First-principles data

formula & symmetry & theory & result \\
\hline
KSb$_{2}$O$_{3}$I & R3m, no. 160 & HSE06 hybrid DFT & theoretical least direct gap 4.21 eV \\
Co$_{2}$Sb$_{5}$Te & C2/m, no. 12 & r2SCAN meta-GGA & largest atomic moment 0.68 μB; magnetisation 0.06 T; size of the spin polarisation at Fermi level 85 %; lead of parallel spins over the best other order 18 meV per magnetic atom \\